DFT results

1. rutile SnO2, Ga replacing Sn (Ga_Sn), charge +1, spin 1, about C2v symmetry, nucleus: Sn with 6 O at 2.01 to 2.19 Å, 2.19 Å from the atom with the most spin, mean of 2 alike: r2SCAN on HSE06 geometries (remark: the isotropic part lacks core polarization) isotropic ¹¹⁹Sn hyperfine coupling a 63.7 MHz, axial ¹¹⁹Sn hyperfine coupling b (A∥ = a + 2b) 2.39 MHz
2. InGaZnO4 (P2/m), Zn antisite on the Ga site adjacent to Sn replacing In (Zn_Ga–Sn_In), Ga and Zn ordered in rows, charge +1, spin 1/2, on the In site with 6 O at a mean 2.19 Å, about Cs symmetry, nucleus: Sn with 6 O at 2.07 to 2.11 Å, part of the defect, 5.81 Å from the atom with the most spin: DD-PBE0 on HSE06 geometries (remark: the isotropic part lacks core polarization) isotropic ¹¹⁹Sn hyperfine coupling a 3.56 MHz, axial ¹¹⁹Sn hyperfine coupling b (A∥ = a + 2b) -0.18 MHz